Calculated properties

## La₂PdGe₂ (I4₁/amd)
DFT (PBEsol) results
computed band-gap energy: 0.0 eV

## Zn₃InSi (Pm)
r2SCAN meta-GGA results
formation enthalpy: 0.0 eV per atom

## Ag₂Zn₃O₄ (P1)
r2SCAN meta-GGA results
D_calc: 6.62 g cm⁻³
ΔE vs. competing phases: 22 meV/atom
cohesive energy Ec: 3.51 eV per atom
total density of states (TDOS) at EF: 0.01 per eV per atom

## LiZnIn₃Bi₄ (R3m)
r²SCAN+rVV10 results
formation enthalpy: -0.1 eV per atom

## BaGeO₂(SO₄) (Cmcm)
r2SCAN meta-GGA results
formation enthalpy: -2.0 eV per atom

## CuAuCdO (Pbcm)
r2SCAN meta-GGA results
computed band-gap energy: 0.0 eV

## CuAsF6 (R-3)
r2SCAN meta-GGA results
D_calc: 4.06 g cm⁻³
ΔE vs. competing phases: 94 meV/atom
cohesive energy Ec: 3.52 eV per atom

## ZrSi₃ (Cmcm), spin-restricted
r2SCAN meta-GGA results
formation enthalpy: -0.3 eV per atom

## PdB₃ (P1)
r2SCAN meta-GGA results
average volume per atom: 9 Å³/atom

## SrIr₂O₅ (P1̄)
r2SCAN meta-GGA results
magnetic moment per atom: 0.0 Bohr magnetons per atom

## CaCu₂O₃ (Cmmm)
r²SCAN+U+rVV10 results
magnetic moment per atom: 0.0 Bohr magnetons per atom

## Mo₃Cr (P4/nmm)
r2SCAN meta-GGA results
magnetic moment per atom: 0.0 Bohr magnetons per atom